Task: estimate the r2SCAN+rVV10 result for the reaction Mn(EtCp)2 → C14H17Mn* + H* (by C-H scission, on the surface's metal atoms; Mn(EtCp)2 = bis(ethylcyclopentadienyl)manganese) on clean TiN(100) surface (in-plane cell area 1.16 nm²) (remark: this method missed its lab check on barriers; crowded by its periodic images; the adsorbed molecule has a nearly broken bond).
Answer: activation energy from the adsorbed state 0.55 eV

Q: What does ωB97M-V//r2SCAN+rVV10 give for the reaction CoCp(CO)2 → Co(CO)2* + C5H5* (CoCp(CO)2 = dicarbonyl(cyclopentadienyl)cobalt) on OH-terminated amorphous HfO2 (6.7 OH nm⁻²) (in-plane cell area 1.19 nm²) (remark: r2SCAN+rVV10 missed its lab check on barriers; a lower path may exist; one patch of a glass that a learned potential made; the saddle may be that of another motion)?
A: The activation energy from the adsorbed state is 2.25 eV and the ΔE‡ relative to the separated reactants is 1.24 eV.

Task: estimate the rev-vdW-DF2//r2SCAN+rVV10 result for the reaction C7H18NSi* + H2O → SiMe3(NEt2) + OH* at a full inhibitor layer of (diethylamino)trimethylsilane (bound by SiMe3(NEt2) → SiC7H18N* + ½ H2; 1.9 per nm²) on bare Ru(0001) (1.57 nm² cell) (remark: r2SCAN+rVV10 missed its lab check on layers' densities and losses; includes a rearrangement of the surface).
Answer: activation energy from the adsorbed state 0.73 eV

Q: What does rev-vdW-DF2//r2SCAN+rVV10 give for the reaction [C4H2S]H* + RuO4 → [C4H2S]ORuO2(OH)* at a full inhibitor layer of thiophene (bound by thiophene → C4H3S* + ½ H2; 4.7 per nm²) on pristine Cu(111) (in-plane cell area 1.48 nm²) (remark: not checked against measurements; the adsorbed precursor is ionized, so this holds only at about one per cell)?
A: The activation energy from the adsorbed state is 0.66 eV.

Q: What does RPBE//r2SCAN+rVV10 give for the reaction HfCp(NMe2)3 → C11H22HfN3* + H* (by C-H scission, on the surface's metal atoms; HfCp(NMe2)3 = (cyclopentadienyl)tris(dimethylamido)hafnium) on Mo(110) with a (2×1) overlayer of 0.5 ML O in threefold hollow sites (in-plane cell area 1.12 nm²) (remark: r2SCAN+rVV10 missed its lab check on barriers; a lower path may exist; crowded by its periodic images; other bonds change too)?
A: The activation energy from the adsorbed state is 0.49 eV.

Q: What does rev-vdW-DF2//r2SCAN+rVV10 give for the reaction Ru(acac)2(CO)2 → Ru(acac)2(CO)* + CO* (Ru(acac)2(CO)2 = bis(acetylacetonato)dicarbonylruthenium) on pristine Co(0001) (in-plane cell area 1.47 nm²) (remark: r2SCAN+rVV10 missed its lab check on barriers; crowded by its periodic images; the adsorbed molecule has a nearly broken bond)?
A: The activation energy from the adsorbed state is 0.68 eV.

Task: estimate the r2SCAN+rVV10 result for the reaction Mo(CO)6 → Mo(CO)5* + CO* on clean TiC(100) surface (in-plane cell area 1.21 nm²) (remark: this method missed its lab check on barriers; the saddle may be that of another motion).
Answer: activation energy from the adsorbed state 0.65 eV and ΔE‡ relative to the separated reactants -0.87 eV

Task: estimate the HSE06-D3(BJ)//r2SCAN+rVV10 result for the reaction Si(NCO)4 → SiC4N4O4* (in which the surface's Si-N bond parts) on non-crystalline Si3N4 with 4.3 surface NH2 and 4.3 surface NH per square nanometer (in-plane cell area 1.16 nm²) (remark: r2SCAN+rVV10 missed its lab check on barriers; its edge-sharing tetrahedra may be unusually reactive; one patch of a glass that a learned potential made; the adsorbed and transition states count from slightly different forms of the surface; the reference surface relaxed to a lower form; the slab has a lower form; the surface rearranged as it relaxed).
Answer: activation energy from the adsorbed state 0.74 eV